Simulation summary

With LAK on r²SCAN geometries, we obtain for an O atom (bonded to 1 In, 1 Ga and 2 Zn at 1.98 to 2.23 Å) in melt-quenched amorphous InGaZnO₄ (quench rate 3 K/ps) (defect-free, melt-quenched sample 1) (remark: such values missed their lab check; a learned potential made the glass) a ¹⁷O NMR quadrupolar coupling parameter C_Q of -2.20 MHz.